BLYP gives W incorporated on the Nb sublattice in TiNbV$_{4}$ (space group F-43m, cubic) (1 in 4) (remark: doubtful: it includes the strain energy of another functional's geometry) a substitution energy of -0.17 eV.
DFT (PBEsol) gives Sc incorporated on the Pu sublattice in PuPd$_{5}$Al$_{2}$ (space group C2/m, monoclinic) (1 in 4) a substitution energy of -1.13 eV.
DFT (PBEsol) gives Ba incorporated on the Sr sublattice in SrCaHgP$_{2}$ (space group Cmc2$_{1}$, orthorhombic) (1 in 6) a substitution energy of -0.01 eV.
SevenNet-0 (machine-learned potential) predicts that Si incorporated on the Al sublattice (14-fold site) in ScTiNi$_{4}$Al$_{2}$ (space group P4/mmm, tetragonal) (1 in 8) has a substitution energy of -0.10 eV.